Within DFT-PBEsol, Al diffusion along the Σ17 (410)[001] symmetric tilt grain boundary in fcc Cu (remark: the same calculation in r2SCAN missed its lab check) is found to have a ΔE_sub of Al relative to the most stable Al state there of 0.00 eV, an energy of substitutional Al paired with an Cu-site vacancy, relative to the lowest-energy Al state there of 0.42 eV and an energy of the Al interstitial/interstitialcy relative to the lowest-energy Al configuration there of 0.30 eV.